First-principles data

Within r2SCAN with HSE06 band edges, Mo_C in cubic C (carbon) (Fd-3m) (remark: not converged with the cell's size; such peaks were too low in GaN) is found to have an emission peak if radiative (hole capture at charge -1) of 4.05 eV.

Within vdW-DF2, RuCp2 adsorbed on bare θ-TaN(0001), ending in Ta (1.12 intact molecules per nm²) (remark: the same calculation in r2SCAN+rVV10 missed its lab check; partly dissociated, with a bond stretched by over 18%; the surface is metastable, as it has a lower form) is found to have an adsorption energy (negative if bound) of -1.84 eV.

originally unterminated anatase TiO2(101) in which 5.2 oxygen atoms per nm² have each been exchanged for 2 fluorine (1.16 nm² supercell) was studied in RPBE//r2SCAN+rVV10, where its shift of the vacuum level from the unmodified surface (against the potential deep in the slab) equals 1.82 eV.

Au_i in baddeleyite-type hafnium oxide (charge 0, spin 1/2, about C1 symmetry, nucleus: O with 4 Hf at 2.13 to 2.33 Å, 2.95 Å from the atom with the most spin) was studied in HSE06 (remark: this charge is never the stable one; the sign means little, as η is near 1), where its quadrupole coupling eQVzz/h of ¹⁷O equals 0.33 MHz and its field-gradient asymmetry η equals 0.92.

An O atom (bonded to 2 In and 1 Ga; 3.06 Å from the defect) at an O vacancy holding two H (charge 0; as two H on metals; the missing O was bonded to 4 In; nearest metals In at 1.9 Å, In at 2.2 Å, In at 2.4 Å, In at 2.4 Å and Ga at 3.4 Å) in amorphous InGaZnO_x (In/Ga/Zn molar ratio 3/1/2) was studied in HSE06 on r2SCAN geometries (remark: such values missed their lab check; a learned potential made the glass), where its quadrupole coupling C_Q of ¹⁷O equals 4.21 MHz.

the reaction VOCl(g) → VO(g) + Cl(g) was studied in B2GP-PLYP-D3(BJ)//ωB97X-D3(BJ) (remark: not checked against measurements), where its bond dissociation energy at 0 K equals 4.43 eV.

the gas-phase silylation reaction MoOCl3 + SiH4 → MoO(SiH3)Cl2 + HCl was studied in ωB97X-D3(BJ), where its Mo-Cl distance (reacting bond in the first reactant) equals 2.24 Å, its Mo-Cl Mayer bond order (reacting bond in the first reactant) equals 1.09, its Hirshfeld charge on the Mo in the first reactant equals 0.76 e, its H-Si distance (reacting bond in the second reactant) equals 1.48 Å and its H-Si Mayer bond order (reacting bond in the second reactant) equals 0.96.

The reaction HfCp(NMe2)3 → C11H22HfN3* + H* (by C-H scission; HfCp(NMe2)3 = (cyclopentadienyl)tris(dimethylamido)hafnium) at a full inhibitor layer of isopropanol (bound by iPrOH → C3H7O* + ½ H2; 4.0 per nm²), less one molecule per cell, on W(110) (clean surface) (surface cell area 1.48 nm²) was studied in r2SCAN+rVV10 (remark: an unconfirmed saddle), where its Bader charge of the reacting W atom at the transition state equals 0.22 e, its Bader charge of the reacting C atom at the transition state equals 0.18 e and its Bader charge of the reacting H atom at the transition state equals -0.19 e.

the [Ga(CHO2)(H2O)5]²⁺ complex in water (octahedral, singlet, ligand bound by 1 carboxyl O; ligand, in any protonation state: formate) was studied in B3LYP-D4/C-PCM with no outer waters, where its highest harmonic wavenumber equals 3790 cm-1.

Within RPBE on r2SCAN geometries, slip by 1/3[-12-10] on (10-11) in Mg (P63/mmc) (remark: not checked against measurements) is found to have a unstable stacking fault energy (relaxed only along the normal) of 306 mJ/m².

Within HSE06 + Boltzmann transport with a constant mean free path, hexagonal LaPdTl (P-62m) (r2SCAN-relaxed structure) (remark: the same calculation in r2SCAN missed its lab check; so anisotropic that a polycrystal's value can lie far from the mean) is found to have an ordinary weak-field Hall coefficient at 295 K (negative if electron-like) (field along a) of 2.05 ×10⁻¹⁰ m³/C, an ordinary weak-field Hall coefficient at 295 K (negative if electron-like) (field along c) of 10.0 ×10⁻¹⁰ m³/C and an ordinary weak-field Hall coefficient at 295 K (negative if electron-like) (averaged over directions) of 4.71 ×10⁻¹⁰ m³/C.

the reaction SiBr2I* → SiBr2* + I* on Si-terminated tetragonal MoSi2(112) was studied in optB88-vdW//rev-vdW-DF2 (remark: not checked against measurements), where its reaction energy (each species adsorbed separately) equals -0.38 eV.